HSE06 run on Sc3AsTe3 (P21/m) finished: calculated band-gap energy (incl. SOC) = 0.00 eV
r2SCAN run on orthorhombic MgZrInGa (Pmmm) finished: shear modulus of elasticity = 58.2 GPa, Young's modulus of elasticity = 142 GPa, Poisson's coefficient ν = 0.22, crystal density = 6.33 g cm⁻³, bulk modulus B = 85.3 GPa, elastic anisotropy index Aᵁ = 0.04
r²SCAN+rVV10 run on Rb4LaCe3S8 (R-3m) finished: net spin moment = 0.19 μ_B/atom
r²SCAN+rVV10 shifted to the HSE06 gap run on monoclinic C₁₄H₁₂BBrN₂O₂ (C2/m) finished: static refractive index n(0) = 1.82, optical dielectric constant = 3.30, index of refraction n for 589 nm light = 1.88, birefringence Δn at long wavelengths = 0.455, 589 nm birefringence = 0.520, Abbe's number = 19